DFT results

When a free-standing (011) slab of polar orthorhombic (Pca21) Hf0.5Zr0.5O2 with 8 cation layers (polar axis along c, alternating Hf and Zr planes, 3 NH3 adsorbed per 37 Å² surface cell on each side) is calculated with PBEsol on r2SCAN+rVV10 geometries (remark: not checked against measurements; some molecules are loosely bound and turn easily; sensitive to the arrangement of H), the vacuum level difference between the polar faces (positive minus negative) is -0.77 eV.

We ran HSE06 on r2SCAN+rVV10 geometries on a free-standing (011) slab of polar orthorhombic (Pca21) ZrO2 with 8 cation layers (polar axis [001], adsorbates: F⁻ (positive face) and H⁺ (negative face), 1 each per 38 Å²) (remark: not checked against measurements; sensitive to the arrangement of H) and found that its vacuum level difference between the polar faces (positive minus negative) is 2.57 eV.

We ran r2SCAN+rVV10 on a free-standing (011) film of 8 cation layers cut from polar orthorhombic (Pca21) HfO2 (polar axis c, with 1 × (OH⁻ added on the positive face and H⁺ added on the negative face) per 37 Å² cell) (remark: not checked against measurements; sensitive to the arrangement of H) and found that its vacuum level difference between the polar faces (positive minus negative) is 1.31 eV.